DFT results

an isolated pair of neutral P and Tl atoms, lowest electronic state found, spin-unrestricted | scalar-relativistic r2SCAN | spin-squared expectation value ⟨S²⟩ at 0.6 Å: 0.75 | spin-squared expectation value ⟨S²⟩ at 0.7 Å: 0.53 | spin-squared expectation value ⟨S²⟩ at 0.8 Å: 0.00 | spin-squared expectation value ⟨S²⟩ at 0.9 Å: 0.00 | spin-squared expectation value ⟨S²⟩ at 1 Å: 0.00 | spin-squared expectation value ⟨S²⟩ at 1.1 Å: 0.00